DFT results

| compound | space group | theory | nearest neighbours (Ir–O) [Å] | nearest neighbours (W–O) [Å] |
|---|---|---|---|---|
| Ir1 O6 W1 | P2₁/c, monoclinic | r2SCAN meta-GGA | 1.88 | 1.89 |